First-principles data

HSE06 predicts that a C dangling bond (backed by three Si) with added NH2 near the interface of SiO2 on the polar faces of 4H-SiC (0.9 Å into the 4H-SiC from interface 2, the C face, (000-1), of 4H-SiC against SiO2) (remark: one site in one model; shallow levels aren't counted; a lower structure may be missing) has a stable charge state at the VBM of 4H-SiC of 1 e and a stable defect charge in the n-type limit (EF = E_CBM) of 4H-SiC of 0.00 e.